Mo4S2Se5Te (P3m1); rVV10; frequency of the lowest Γ-point optical mode (negative values denote imaginary frequencies): 14.70 cm-1
TiSe2 (Pnma); DFT (PBEsol) (remark: without LO-TO splitting); highest-frequency Γ mode without LO–TO splitting: 291 cm-1
Ga2Al3PAs4 (R3m); DFT (PBEsol) (remark: doubtful); m_e*: 0.34 mₑ
Mg2ZrO4 (C2/m, no. 12); DFT (r2SCAN); formation energy: -3.3 eV atom⁻¹
CaHgO2 (P63/mmc); hybrid DFT (HSE06); bulk modulus: 72 GPa
Li2HgGeS2Te2 (Fmm2, no. 42); hybrid DFT (HSE06); formation energy: -0.7 eV atom⁻¹
MgZn3Se4 (R3m, no. 160); hybrid DFT (HSE06); computed E_g^dir: 2.486 eV
GeSi2 (P-3m1, no. 164), under 1 GPa pressure; PET-OMat-S (machine-learned potential); mean atomic volume: 21 A^3/atom
TaNS (C2/m); DFT (r2SCAN); harmonic mean of the directional hole effective masses: 1.104 mₑ
Sc3Ru3BP2 (P-62m); PET-OMat-S (machine-learned potential); bulk modulus: 175 GPa
NbAl (Cmmm, no. 65); WC; computed band gap: 0.0 eV
hexagonal InFeO3, under 3 GPa pressure; DFT (PBEsol) (remark: not the ground state); density of electronic states g(E) within roughly 0.2 eV on either side of the Fermi level: 0.673 states/eV per atom; spin polarization near the Fermi level: -82.24 %; highest spin magnetic moment among all atomic sites: 2.276 Bohr magnetons